ordered Ba0.5Ca0.5PtO3 in Amm2 was studied in LDA, where its harmonic average of the effective mass of holes over crystal directions equals 1.890 m_0.

CoIr3Pt8 in C2/m was studied in HISS, where its calculated bandgap energy equals 0.00 eV.

Within r²SCAN, MgCoGe in P4/nmm (+0.75% biaxial strain in the (001) plane) is found to have a V/N of 15.3 Å3/atom.

Within PET-OMat-S (machine-learned potential), Ba2SiS2Se2 in P2_1/m is found to have a V/N of 29.9 Å3/atom.